DFT results

LAK on r²SCAN geometries gives an O atom (bonded to 2 In, 1 Ga and 1 Zn; 3.56 Å from the defect) at interstitial H (charge -1; as a hydroxyl; nearest metals In at 2.6 Å, Zn at 2.6 Å, Ga at 2.7 Å, In at 2.7 Å and In at 2.7 Å) in InGaZnO<sub>4</sub> (amorphous) (remark: such values missed their lab check; a learned potential made the glass; metals trap two of the electrons, and in HSE06 such forms are almost never as stable as charge +1) a C_Q (e²qQ/h) of ¹⁷O of 1.69 MHz.
HSE06 on r²SCAN geometries predicts that an O atom (bonded to 2 In, 1 Ga and 1 Zn; 3.37 Å from the defect) at an O vacancy holding two H (charge 0; as two H on metals; the missing O was bonded to 1 In, 1 Ga and 1 Zn; nearest metals Ga at 2.2 Å, Zn at 2.2 Å, In at 2.3 Å, Zn at 3.3 Å and Zn at 3.5 Å) in amorphous InGaZnO_x (In/Ga/Zn molar ratio 1/3/6) (remark: such values missed their lab check; a learned potential made the glass) has a C_Q (e²qQ/h) of ¹⁷O of 5.30 MHz.
r2SCAN gives an O atom (bonded to 2 In and 2 Zn; 3.56 Å from the defect) at an O vacancy holding one H (charge +1; as H on metal; the missing O was bonded to 2 In and 2 Zn; nearest metals Zn at 2.0 Å, In at 2.3 Å, Zn at 2.4 Å, In at 2.5 Å and Zn at 2.9 Å) in amorphous InGaZnO_x (In/Ga/Zn molar ratio 5/1/6) (remark: such values missed their lab check; a learned potential made the glass) a C_Q (e²qQ/h) of ¹⁷O of 3.68 MHz and a η (EFG) of 0.63.
LAK on r²SCAN geometries gives an O atom (bonded to 2 Ga and 1 Zn at 1.85 to 2.04 Å) in amorphous InGaZnO_x (In/Ga/Zn molar ratio 1/1/2) (defect-free, melt-quenched sample 6) (remark: such values missed their lab check; a learned potential made the glass) a C_Q (e²qQ/h) of ¹⁷O of 5.49 MHz.
HSE06 on r²SCAN geometries predicts that an O atom (bonded to 2 Ga and 2 Zn; 3.20 Å from the defect) at an O vacancy holding one H (charge +1; as H on metal; the missing O was bonded to 3 Ga and 1 Zn; nearest metals Ga at 1.8 Å, Ga at 2.2 Å, Ga at 2.3 Å, Zn at 2.3 Å and Ga at 2.9 Å) in amorphous InGaZnO_x (In/Ga/Zn molar ratio 1/3/2) (remark: such values missed their lab check; a learned potential made the glass) has a C_Q (e²qQ/h) of ¹⁷O of -2.12 MHz.
HSE06 on r²SCAN geometries gives an O atom (bonded to 2 Ga and 2 Zn; 3.78 Å from the defect) at interstitial H (charge -1; as a hydroxyl; nearest metals Ga at 2.6 Å, In at 2.7 Å, In at 2.8 Å, In at 2.9 Å and Zn at 2.9 Å) in amorphous InGaZnO_x (In/Ga/Zn molar ratio 1/4/1) (remark: such values missed their lab check; a learned potential made the glass; metals trap two of the electrons, and in HSE06 such forms are almost never as stable as charge +1; includes a lasting rearrangement of the glass) a C_Q (e²qQ/h) of ¹⁷O of -2.51 MHz.
LAK on r²SCAN geometries gives an O atom (bonded to 2 In and 1 Ga; 3.96 Å from the defect) at an O vacancy holding one H (charge +1; as H on metal; the missing O was bonded to 2 In and 1 Ga; nearest metals Ga at 1.8 Å, In at 2.2 Å, In at 2.4 Å, Ga at 3.4 Å and Zn at 3.5 Å) in amorphous InGaZnO_x (In/Ga/Zn molar ratio 3/1/2) (remark: such values missed their lab check; a learned potential made the glass; the sign means little, as η is near 1) a C_Q (e²qQ/h) of ¹⁷O of -4.95 MHz.
r2SCAN predicts that an O atom (bonded to 3 Ga; 3.35 Å from the defect) at interstitial H (charge +1; as a hydroxyl; nearest metals Ga at 2.3 Å, Ga at 2.3 Å, Ga at 2.5 Å, Ga at 2.9 Å and In at 3.2 Å) in non-crystalline In-Ga oxide of metal composition In:Ga = 1:1 (remark: such values missed their lab check; a learned potential made the glass) has a C_Q (e²qQ/h) of ¹⁷O of 5.54 MHz and a η (EFG) of 0.80.
HSE06 on r²SCAN geometries gives an O atom (bonded to 2 In and 2 Zn; 3.31 Å from the defect) at interstitial H (charge +1; as a hydroxyl; nearest metals Zn at 2.6 Å, In at 2.6 Å, In at 2.6 Å, Zn at 3.0 Å and Ga at 3.0 Å) in amorphous InGaZnO_x (In/Ga/Zn molar ratio 2/1/1) (remark: such values missed their lab check; a learned potential made the glass) a C_Q (e²qQ/h) of ¹⁷O of 2.65 MHz.
HSE06 on r²SCAN geometries gives an O atom (bonded to 2 In and 2 Zn; 2.52 Å from the defect) at interstitial H (charge +1; as a hydroxyl; nearest metals Zn at 2.3 Å, Zn at 2.4 Å, Zn at 2.4 Å, In at 2.5 Å and Ga at 3.0 Å) in amorphous InGaZnO_x (In/Ga/Zn molar ratio 4/2/3) (remark: such values missed their lab check; a learned potential made the glass) a C_Q (e²qQ/h) of ¹⁷O of 2.91 MHz.
HSE06 on r²SCAN geometries gives an O atom (bonded to 3 Ga at 1.84 to 2.02 Å) in Ga<sub>2</sub>O<sub>3</sub> (amorphous) (defect-free, melt-quenched sample 3) (remark: such values missed their lab check; a learned potential made the glass) a C_Q (e²qQ/h) of ¹⁷O of 4.95 MHz.
HSE06 on r²SCAN geometries gives an O atom (bonded to 3 In; 2.75 Å from the defect) at interstitial H (charge -1; as H on metal; nearest metals In at 1.8 Å, In at 2.2 Å, Ga at 2.6 Å, In at 2.8 Å and In at 3.4 Å) in amorphous InGaZnO_x (In/Ga/Zn molar ratio 3/1/1) (remark: such values missed their lab check; a learned potential made the glass; usually not the lowest form at this charge; includes a lasting rearrangement of the glass) a C_Q (e²qQ/h) of ¹⁷O of -2.52 MHz.
LAK on r²SCAN geometries gives an O atom (bonded to 1 In and 2 Zn; to 1 In and 3 Zn without the defect; 3.13 Å from the defect) at interstitial H (charge -1; as H on metal; nearest metals Zn at 1.7 Å, In at 2.0 Å, In at 3.0 Å, Zn at 3.1 Å and In at 3.5 Å) in amorphous In-Ga-Zn oxide (In:Ga:Zn = 5:1:3) (remark: such values missed their lab check; a learned potential made the glass; usually not the lowest form at this charge) a C_Q (e²qQ/h) of ¹⁷O of 2.59 MHz.
r2SCAN gives an O atom (bonded to 2 In, 1 Ga and 1 Zn; to 1 In, 1 Ga and 1 Zn without the defect; 2.41 Å from the defect) at interstitial H (charge -1; as a hydroxyl; nearest metals Zn at 2.2 Å, In at 2.5 Å, In at 2.6 Å, Ga at 2.7 Å and Zn at 2.7 Å) in amorphous InGaZnO_x (In/Ga/Zn molar ratio 2/2/1) (remark: such values missed their lab check; a learned potential made the glass; metals trap two of the electrons, and in HSE06 such forms are almost never as stable as charge +1; includes a lasting rearrangement of the glass) a C_Q (e²qQ/h) of ¹⁷O of 2.86 MHz and a η (EFG) of 0.23.
HSE06 on r²SCAN geometries gives an O atom (bonded to 4 Zn; 3.59 Å from the defect) at an O vacancy (charge 0; the missing O was bonded to 1 Ga and 2 Zn; nearest metals Ga at 1.4 Å, Zn at 1.6 Å, Zn at 2.2 Å, Ga at 3.1 Å and Ga at 3.5 Å) in non-crystalline Ga-Zn oxide of metal composition Ga:Zn = 1:1 (remark: such values missed their lab check; a learned potential made the glass) a C_Q (e²qQ/h) of ¹⁷O of -2.52 MHz.
HSE06 on r²SCAN geometries predicts that an O atom (neighbours Zn at 1.96 Å (which has 4 O), In at 2.03 Å (5 O), In at 2.13 Å (5 O); 2.53 Å from the defect) at an O vacancy (charge +2; the missing O was bonded to 4 In; nearest metals In at 2.1 Å, In at 2.3 Å, In at 2.6 Å, In at 2.7 Å and Zn at 3.0 Å) in amorphous In-Zn oxide (In:Zn = 1:1) (remark: such values missed their lab check; a learned potential made the glass; includes a lasting rearrangement of the glass) has a C_Q (e²qQ/h) of ¹⁷O of 5.57 MHz and a η (EFG) of 0.16.
r2SCAN gives an O atom (bonded to 1 In and 3 Zn; 3.32 Å from the defect) at interstitial H (charge -1; as a hydroxyl; nearest metals Zn at 2.2 Å, Zn at 2.7 Å, In at 2.7 Å, Zn at 2.7 Å and Zn at 2.8 Å) in amorphous In-Ga-Zn oxide (In:Ga:Zn = 1:1:4) (remark: such values missed their lab check; a learned potential made the glass; it may ionize in a larger cell; metals trap two of the electrons, and in HSE06 such forms are almost never as stable as charge +1) a C_Q (e²qQ/h) of ¹⁷O of 2.93 MHz and a η (EFG) of 0.51.
r²SCAN with semicore states predicts that an O atom (bonded to 3 In and 1 Zn at 2.08 to 2.37 Å) in non-crystalline In-Zn oxide of metal composition In:Zn = 5:1 (defect-free, melt-quenched sample 1) (remark: such values missed their lab check; a learned potential made the glass) has a C_Q (e²qQ/h) of ¹⁷O of 1.28 MHz.
r2SCAN predicts that an O atom (bonded to 3 In and 1 Ga; 2.65 Å from the defect) at an O vacancy holding one H (charge -1; as H on metal; the missing O was bonded to 3 In and 1 Zn; nearest metals Ga at 1.7 Å, In at 1.7 Å, In at 2.5 Å, In at 2.9 Å and Zn at 3.2 Å) in amorphous InGaZnO_x (In/Ga/Zn molar ratio 4/1/1) (remark: such values missed their lab check; a learned potential made the glass; metals trap two of the electrons, and in HSE06 such forms are almost never as stable as charge +1) has a C_Q (e²qQ/h) of ¹⁷O of 2.52 MHz and a η (EFG) of 0.69.
HSE06 on r²SCAN geometries predicts that an O atom (bonded to 1 In and 2 Ga; 3.35 Å from the defect) at an O vacancy holding two H (charge +2; as one H on metal and a hydroxyl; the missing O was bonded to 1 In and 2 Ga; nearest metals Ga at 1.8 Å, In at 2.1 Å, Ga at 2.2 Å, In at 3.3 Å and Ga at 3.6 Å) in non-crystalline In-Ga oxide of metal composition In:Ga = 1:2 (remark: such values missed their lab check; a learned potential made the glass; the structure isn't a minimum in HSE06) has a C_Q (e²qQ/h) of ¹⁷O of 4.76 MHz.
HSE06 on r²SCAN geometries gives an O atom (bonded to 2 In, 1 Ga and 1 Zn; 3.33 Å from the defect) at an O vacancy (charge +2; the missing O was bonded to 2 In and 1 Ga; nearest metals In at 2.2 Å, Ga at 2.3 Å, In at 2.6 Å, In at 3.0 Å and Ga at 3.4 Å) in amorphous In-Ga-Zn oxide (In:Ga:Zn = 3:2:1) (remark: such values missed their lab check; a learned potential made the glass) a C_Q (e²qQ/h) of ¹⁷O of 2.11 MHz.
HSE06 on r²SCAN geometries predicts that an O atom (bonded to 3 In and 1 Zn; 3.02 Å from the defect) at an O vacancy (charge 0; the missing O was bonded to 1 In and 2 Ga; nearest metals Ga at 1.2 Å, In at 1.9 Å, Ga at 2.1 Å, Ga at 3.3 Å and Zn at 3.4 Å) in amorphous InGaZnO_x (In/Ga/Zn molar ratio 2/1/2) (remark: such values missed their lab check; a learned potential made the glass; it may ionize in a larger cell) has a C_Q (e²qQ/h) of ¹⁷O of 1.84 MHz.
LAK on r²SCAN geometries gives an O atom (neighbours Ga at 1.85 Å (which has 4 O), Ga at 1.96 Å (4 O), Zn at 2.01 Å (4 O), Ga at 2.25 Å (5 O); 3.12 Å from the defect) at an O vacancy (charge +2; the missing O was bonded to 1 Ga and 2 Zn; nearest metals Ga at 2.3 Å, Zn at 2.9 Å, Ga at 2.9 Å, Zn at 2.9 Å and Ga at 3.3 Å) in non-crystalline Ga-Zn oxide of metal composition Ga:Zn = 5:1 (remark: such values missed their lab check; a learned potential made the glass) a C_Q (e²qQ/h) of ¹⁷O of -3.23 MHz and a η (EFG) of 0.30.
r2SCAN predicts that an O atom (bonded to 1 In and 2 Ga at 1.84 to 2.24 Å) in amorphous InGaZnO_x (In/Ga/Zn molar ratio 1/2/1) (defect-free, melt-quenched sample 3) (remark: such values missed their lab check; a learned potential made the glass) has a C_Q (e²qQ/h) of ¹⁷O of 5.52 MHz and a η (EFG) of 0.17.
r2SCAN predicts that an O atom (bonded to 3 In and 1 Zn at 1.95 to 2.23 Å) (the lower in coupling of 2 such) in amorphous InGaZnO_x (In/Ga/Zn molar ratio 10/1/1) (defect-free, melt-quenched sample 2) (remark: such values missed their lab check; a learned potential made the glass) has a C_Q (e²qQ/h) of ¹⁷O of -2.16 MHz and a η (EFG) of 0.24.
LAK on r²SCAN geometries predicts that an O atom (bonded to 1 In and 3 Zn; 2.70 Å from the defect) at interstitial H (charge -1; as H on metal; nearest metals Zn at 1.6 Å, Zn at 1.9 Å, In at 2.7 Å, Zn at 2.9 Å and Zn at 2.9 Å) in non-crystalline In-Zn oxide of metal composition In:Zn = 1:3 (remark: such values missed their lab check; a learned potential made the glass; usually not the lowest form at this charge; includes a lasting rearrangement of the glass; the sign means little, as η is near 1) has a C_Q (e²qQ/h) of ¹⁷O of 2.26 MHz.